DFT results

## α-AlF3(11-20), reaction AlBr2* + F* + SiBr4(g) → AlBr3* + SiFBr3(g) at a top Al atom (originally bonded to 5 F), 1.39 nm² cell
HSE06-D3(BJ)//r²SCAN+rVV10 results
remark: not checked against measurements; a state may be metastable
reaction energy of ligand uptake: 0.03 eV

## clean m-ZrO₂(-111), reaction Zr(OiPr)2* + iPrOH(g) → Zr(OiPr)3* + H* (on O) at a top Zr atom (originally bonded to 6 O), 1.33 nm² slab cell
ωB97M-V//r²SCAN+rVV10 results
remark: not checked against measurements; a state may be metastable; crowded by its periodic images
reaction energy of ligand uptake: -0.62 eV

## (110) surface of ZnF₂, reaction Zn* + F* + iPrOH(g) → Zn(OiPr)* + HF(g) at a top Zn atom (originally bonded to 5 F), 1.65 nm² slab cell
r²SCAN+rVV10 results
remark: not checked against measurements
reaction energy of ligand uptake: -0.33 eV

## GaF₃(01-12), fivefold site, reaction Ga* + F* + iPrOH(g) → Ga(OiPr)* + HF(g) at a top Ga atom (originally bonded to 5 F), 2.01 nm² slab cell
rev-vdW-DF2//r²SCAN+rVV10 results
remark: not checked against measurements
reaction energy of ligand uptake: -0.30 eV

## (100) surface of HfF₄, reaction Hf(CH3COO)3* + F* + CH3COOH(g) → Hf(CH3COO)4* + HF(g) at a top Hf atom (originally bonded to 6 F), 1.52 nm² slab cell
r²SCAN+rVV10 results
remark: not checked against measurements; a state may be metastable
reaction energy of ligand uptake: 0.90 eV